Computed values

r²SCAN gives Sc5Zn2Ga5 [Immm] a color coordinate L* of 78, a CIELAB a* of 2, a CIE b* of 1 and a CIELAB chroma C* of 2.
r2SCAN+rVV10 predicts that monoclinic AsP [C2/m, no. 12] has a bulk/shear modulus ratio of 1.33, a longitudinal speed of sound of 4.53 km/s, a transverse wave speed c<sub>T</sub> of 2.78 km/s, an average sound velocity of 3.07 km/s, a Θ<sub>D</sub> of 341 K and a minimum lattice thermal conductivity κ<sub>min</sub> of 0.78 W/(m·K).
r2SCAN+rVV10 predicts that monoclinic Na<sub>3</sub>AgCl<sub>6</sub> [P2<sub>1</sub>/c, no. 14] has a silver 4d occupation number per atom of 9.3, a normalized first moment of the occupied Ag 4d projected density of states about the VBM of -4.06 eV, a chlorine 3p occupation number per atom of 5.6 and a normalized first moment of the occupied Cl 3p projected density of states about the VBM of -1.62 eV.
r²SCAN predicts that rhombohedral Hf<sub>5</sub>CN<sub>4</sub> [R-3m, no. 166] has a Bader volume averaged over Hf sites of 11.1 Å3, a Bader volume averaged over C sites of 13.3 Å3 and a Bader volume averaged over N sites of 12.3 Å3.